Simulation summary

Crystal  Space group  Case  Functional  Ionization potential (IP) [eV]
In3P2As  I-4m2  (100) face, 4.3 Å film  HSE06 hybrid DFT  5.65